Computed values

Crystal & Space group & Case & Theory & Mean transverse strain [%] \\
\hline
Cu2Ni & I4/mmm & -2.4% uniaxial strain along [110] & r2SCAN & 1.047 \\
TiSi2C3 & P3m1 & -2% uniaxial strain along [0001] & r2SCAN & 0.362 \\
AlMgBa & I4/mmm & -2% uniaxial strain along [110] & r2SCAN & 0.566 \\
GaTlLi2Te4 & I-4 & +1% uniaxial strain along [001] & r2SCAN & -0.404 \\
Pd3Sc2Mg & P4/mmm & +3.6% uniaxial strain along [110] & r2SCAN & -1.093 \\
VNbMgO2F8 & Cm & +3.6% uniaxial strain along [100] & r²SCAN+D3(BJ) & -0.981 \\
AlN (aluminum nitride) & R3m & +1.6% uniaxial strain along [0001] & r2SCAN & -0.235 \\
ZnMgO2 & P-4m2 & -2% uniaxial strain along [001] & r2SCAN & 0.848 \\
CoLi2Sr2O2S2 & I4/mmm & -0.75% uniaxial strain along [001] & PBEsol & 0.172 \\
BeCN2 & I-4m2 & +1% uniaxial strain along [001] & r2SCAN & -0.350 \\
chalcopyrite-type CuPN2 & - & +0.75% uniaxial strain along [110] & r2SCAN & -0.195 \\
SrRhSn & P4/nmm & +3% uniaxial strain along [110] & r2SCAN & -0.915 \\
Cs2AgAuTe2 & P-6m2 & +0.5% uniaxial strain along [0001] & r2SCAN & -0.057 \\
Co2Ti2Dy & I4/mmm & +1.5% uniaxial strain along [100] & PBEsol & -0.494 \\
K2NiF4-type barium orthostannate & - & +1% uniaxial strain along [110] & r2SCAN & -0.236 \\
AlTa3C2 MAX phase & - & +0.5% uniaxial strain along [1-100] & r2SCAN & -0.119 \\